TASK on r2SCAN geometries predicts that SiGe (F-43m) with Bi on 6.25% of the Ge sites (1.5×10²¹ cm⁻³) (ordered alloy, periodic array of neutral dopants, at the undoped r2SCAN lattice, no spin-orbit coupling) (remark: the same calculation in HSE06 missed its lab check) has an optical mass for the same number of electrons added to the frozen bands of the undoped host of 0.383 m_0 and an unscreened free-carrier plasma energy from rigid filling of the undoped host's conduction bands to the same electron concentration of 2.30 eV.
DFT-PBEsol predicts that Ni_6 on clean distorted-cubic TaN(100) (lowest form found, unreacted with the surface) (remark: the same calculation in r2SCAN+rVV10 missed its lab check; rests on an intact structure that is metastable against reacting with the surface; a soft, vacancy-free slab, unlike the real crystal; the flat form isn't level) has an energy gain per atom on clustering of isolated adatoms (positive if clustering is favourable) of 0.66 eV, an energy required to detach a single atom from the cluster onto the bare surface as an isolated adatom of 0.87 eV, a formation energy per metal atom (reference: bulk metal) of 0.83 eV, a per-atom atomisation energy of the adsorbed cluster into gas-phase atoms, leaving the clean slab of 4.63 eV, a ΔE of fission into supported clusters of size 4 and 2 of 0.93 eV and a ΔE of fission into supported clusters of size 3 and 3 of 1.00 eV.
RPBE//rev-vdW-DF2 gives the reaction CH3C(O)O* → CH2C(O)O* + H* on Rh(111) a forward activation barrier from the adsorbed reactant of 1.43 eV.
r2SCAN+rVV10//rev-vdW-DF2 gives MoI* dissociation into Mo* and I* on the Si-terminated (10-11) surface of hexagonal MoSi2 (remark: this method puts whole depositions too far uphill; the surface itself rearranges) a ΔE_rxn (species adsorbed separately) of 0.83 eV.